crystal & space group & system & method & calculated minimum direct band gap [eV] \\
\hline
In3Al2P2As3 & R3m, no. 160 & - & r2SCAN+SOC & 1.016 \\
magnesium metavanadate & C2/m, no. 12 & - & MVS & 3.098 \\
GeC2N4 & Pn-3m & - & HSE & 5.669 \\
GaSCl & P21/m & - & optPBE-vdW & 2.936 \\
Sn2HfGeN4 & Cm & +3% uniaxial strain along [010], other dimensions held & HSE & 2.379 \\
KLi4CuO2Se & P4/mmm, no. 123 & - & RS-DDH & 3.533 \\
MgYNS & P4/mmm, no. 123 & - & r2SCANh & 2.005 \\
Hf2ZrGeO8 & C222, no. 21 & - & HSE & 5.688 \\